Simulation summary

ordered AlP0.5Sb0.5 (space group No. 115), -2% biaxial strain in the (110) plane / r2SCAN meta-GGA / calculated smallest direct gap: 0.823 eV
MgCd3Hg2Te6 (space group P3m1) / HSE06 hybrid DFT / calculated smallest direct gap: 0.869 eV